Simulation summary

r²SCAN+rVV10 gives reconstructed clean C54-TiSi2(001) after adsorption of 15.3 O per nm² (1.57 nm² cell) (remark: a rebuilt layer, which a real surface needn't reach) a mean Bader charge before the modification (lifted surface Ti bonded to 3 O of the added atoms) of 1.26 e, a mean Bader charge after the modification (lifted surface Ti bonded to 3 O of the added atoms) of 2.02 e, a mean length of the intact back bonds to Si before the modification (lifted surface Ti bonded to 3 O of the added atoms) of 2.698 Å and a mean length of the intact back bonds to Si after the modification (lifted surface Ti bonded to 3 O of the added atoms) of 2.738 Å.
r²SCAN+rVV10 gives O/Si0.5Ge0.5(100)-p(2×2) (buckled dimers) at 19.6 O nm⁻², from the clean surface (1.23 nm² cell) (remark: a rebuilt layer, which a real surface needn't reach; one random arrangement of the alloy) a mean Bader charge before the modification (surface Si bonded to 4 O of the added atoms) of 0.07 e and a mean Bader charge after the modification (surface Si bonded to 4 O of the added atoms) of 3.35 e.
r²SCAN+rVV10 predicts that a SiO2(0001) α-quartz slab, initially clean with siloxane termination, following replacement of oxygen by chlorine (7.0 O nm⁻², 2 Cl for each) (1.44 nm² cell) (remark: a rebuilt layer, which a real surface needn't reach) has a mean Bader charge before the modification (lifted surface Si bonded to 3 Cl of the added atoms) of 3.35 e, a mean Bader charge after the modification (lifted surface Si bonded to 3 Cl of the added atoms) of 3.13 e, a mean length of the intact back bonds to O before the modification (lifted surface Si bonded to 3 Cl of the added atoms) of 1.610 Å and a mean length of the intact back bonds to O after the modification (lifted surface Si bonded to 3 Cl of the added atoms) of 1.616 Å.
r²SCAN+rVV10 gives fluorinated anatase TiO2(101), with 5.2 terminal F and 5.2 bridging F per nm², after adsorbing 5.2 HF per nm² (1.16 nm² cell) (remark: a rebuilt layer, which a real surface needn't reach) a mean Bader charge before the modification (lifted surface Ti bonded to 1 F of the added atoms) of 2.38 e, a mean Bader charge after the modification (lifted surface Ti bonded to 1 F of the added atoms) of 2.43 e, a mean length of the intact back bonds to F, O before the modification (lifted surface Ti bonded to 1 F of the added atoms) of 1.948 Å and a mean length of the intact back bonds to F, O after the modification (lifted surface Ti bonded to 1 F of the added atoms) of 2.001 Å.
r²SCAN+rVV10 predicts that initially bare α-MoO3(010), after replacing 0.8 O per nm² by S (1.29 nm² cell) (remark: the slab may be too thin) has a mean Bader charge before the modification (surface Mo bonded to 1 S of the added atoms) of 2.80 e, a mean Bader charge after the modification (surface Mo bonded to 1 S of the added atoms) of 2.46 e, a mean length of the intact back bonds to O before the modification (surface Mo bonded to 1 S of the added atoms) of 1.952 Å and a mean length of the intact back bonds to O after the modification (surface Mo bonded to 1 S of the added atoms) of 1.952 Å.
r²SCAN+rVV10 predicts that HBr/Cu2O(111) (4.8 molecules nm⁻² adsorbed on the clean surface) (1.24 nm² cell) (remark: a rebuilt layer, which a real surface needn't reach) has a mean Bader charge before the modification (surface O bonded to 1 H of the added atoms) of -1.08 e, a mean Bader charge after the modification (surface O bonded to 1 H of the added atoms) of -1.21 e, a mean length of the intact back bonds to Cu before the modification (surface O bonded to 1 H of the added atoms) of 1.800 Å and a mean length of the intact back bonds to Cu after the modification (surface O bonded to 1 H of the added atoms) of 1.861 Å.
r²SCAN+rVV10 predicts that β-Si3N4(10-10) (4.5 NH2/nm², 4.5 NH/nm²) after uptake of 1.5 HF/nm² (1.32 nm² cell) has a mean Bader charge before the modification (surface Si bonded to 1 F of the added atoms) of 3.21 e, a mean Bader charge after the modification (surface Si bonded to 1 F of the added atoms) of 3.26 e, a mean length of the intact back bonds to N before the modification (surface Si bonded to 1 F of the added atoms) of 1.733 Å and a mean length of the intact back bonds to N after the modification (surface Si bonded to 1 F of the added atoms) of 1.708 Å.
r²SCAN+rVV10 gives GaN(0001), with OH on three in four of the top Ga atoms and H2O on the rest, after adsorbing 3.8 HCl per nm² (1.05 nm² cell) (remark: a rebuilt layer, which a real surface needn't reach; the polar slab has an unscreened field; the starting surface has a lower form) a mean Bader charge before the modification (lifted surface N bonded to 2 H of the added atoms) of -1.66 e, a mean Bader charge after the modification (lifted surface N bonded to 2 H of the added atoms) of -1.16 e, a mean length of the intact back bonds to Ga before the modification (lifted surface N bonded to 2 H of the added atoms) of 1.945 Å and a mean length of the intact back bonds to Ga after the modification (lifted surface N bonded to 2 H of the added atoms) of 2.028 Å.
r²SCAN+rVV10 gives the clean NbN(100) surface after uptake of 20.6 H atoms/nm² (0.78 nm² cell) (remark: a rebuilt layer, which a real surface needn't reach) a mean Bader charge before the modification (lifted surface N bonded to 3 H of the added atoms) of -1.72 e, a mean Bader charge after the modification (lifted surface N bonded to 3 H of the added atoms) of -1.17 e, a mean length of the intact back bonds to Nb before the modification (lifted surface N bonded to 3 H of the added atoms) of 2.210 Å and a mean length of the intact back bonds to Nb after the modification (lifted surface N bonded to 3 H of the added atoms) of 2.336 Å.
r²SCAN+rVV10 predicts that a rearranged configuration of a-InGaZnO4 with surface OH after HCl adsorption at 5.2 molecules/nm² (1.16 nm² cell) (remark: a rebuilt layer, which a real surface needn't reach; one patch of a glass that a learned potential made) has a mean Bader charge before the modification (surface O bonded to 1 H of the added atoms) of -1.30 e, a mean Bader charge after the modification (surface O bonded to 1 H of the added atoms) of -1.28 e, a mean length of the intact back bonds to Ga, In, Zn before the modification (surface O bonded to 1 H of the added atoms) of 1.917 Å and a mean length of the intact back bonds to Ga, In, Zn after the modification (surface O bonded to 1 H of the added atoms) of 1.980 Å.
r²SCAN+rVV10 predicts that O adsorbed on clean Pd(111), coverage 7.6 nm⁻² (0.79 nm² cell) (remark: a rebuilt layer, which a real surface needn't reach; its electronic state is in doubt; r2SCAN+rVV10's magnetism here may be an artefact) has a mean Bader charge before the modification (surface Pd bonded to 1 O of the added atoms) of -0.01 e, a mean Bader charge after the modification (surface Pd bonded to 1 O of the added atoms) of 0.25 e, a mean length of the intact back bonds to Pd before the modification (surface Pd bonded to 1 O of the added atoms) of 2.752 Å and a mean length of the intact back bonds to Pd after the modification (surface Pd bonded to 1 O of the added atoms) of 2.733 Å.
r²SCAN+rVV10 predicts that a rearranged form of hydroxylated hexagonal La2O3(0001), with OH, after adsorbing 5.0 HCl per nm² (1.20 nm² cell) (remark: a rebuilt layer, which a real surface needn't reach) has a mean Bader charge before the modification (lifted surface O bonded to 1 H of the added atoms) of -1.36 e, a mean Bader charge after the modification (lifted surface O bonded to 1 H of the added atoms) of -1.31 e, a mean length of the intact back bonds to La before the modification (lifted surface O bonded to 1 H of the added atoms) of 2.378 Å and a mean length of the intact back bonds to La after the modification (lifted surface O bonded to 1 H of the added atoms) of 2.608 Å.
r²SCAN+rVV10 predicts that Br adsorbed on clean Rh(100), coverage 7.0 nm⁻² (1.15 nm² cell) (remark: its electronic state is in doubt; r2SCAN+rVV10's magnetism here may be an artefact) has a mean Bader charge before the modification (surface Rh bonded to 2 Br of the added atoms) of -0.04 e, a mean Bader charge after the modification (surface Rh bonded to 2 Br of the added atoms) of 0.12 e, a mean length of the intact back bonds to Rh before the modification (surface Rh bonded to 2 Br of the added atoms) of 2.650 Å and a mean length of the intact back bonds to Rh after the modification (surface Rh bonded to 2 Br of the added atoms) of 2.666 Å.
r²SCAN+rVV10 gives initially bare In0.5Ga0.5As(110), after adsorbing 5.5 Cl per nm² (1.46 nm² cell) (remark: a rebuilt layer, which a real surface needn't reach; the alloy is an ordered stand-in) a mean Bader charge before the modification (surface Ga bonded to 2 Cl of the added atoms) of 0.67 e, a mean Bader charge after the modification (surface Ga bonded to 2 Cl of the added atoms) of 1.15 e, a mean length of the intact back bonds to As before the modification (surface Ga bonded to 2 Cl of the added atoms) of 2.429 Å and a mean length of the intact back bonds to As after the modification (surface Ga bonded to 2 Cl of the added atoms) of 2.426 Å.
r²SCAN+rVV10 gives HCl/a-Al2O3 (coverage 14.4 nm⁻², clean starting surface) (1.11 nm² cell) (remark: a rebuilt layer, which a real surface needn't reach; one patch of a glass that a learned potential made) a mean Bader charge before the modification (lifted surface Al bonded to 3 Cl of the added atoms) of 2.57 e, a mean Bader charge after the modification (lifted surface Al bonded to 3 Cl of the added atoms) of 2.52 e, a mean length of the intact back bonds to O before the modification (lifted surface Al bonded to 3 Cl of the added atoms) of 1.747 Å and a mean length of the intact back bonds to O after the modification (lifted surface Al bonded to 3 Cl of the added atoms) of 1.872 Å.
r²SCAN+rVV10 predicts that I adsorbed on clean Nb(110), coverage 13.0 nm⁻² (0.92 nm² cell) (remark: a rebuilt layer, which a real surface needn't reach) has a mean Bader charge before the modification (surface Nb bonded to 1 I of the added atoms) of 0.00 e, a mean Bader charge after the modification (surface Nb bonded to 1 I of the added atoms) of 0.11 e, a mean length of the intact back bonds to Nb before the modification (surface Nb bonded to 1 I of the added atoms) of 2.837 Å and a mean length of the intact back bonds to Nb after the modification (surface Nb bonded to 1 I of the added atoms) of 2.845 Å.